Simulation summary

At the PW91 level, cubic perovskite lanthanum scandium oxide shows a structural energy difference relative to the I4/mcm form of 128.6 meV atom⁻¹.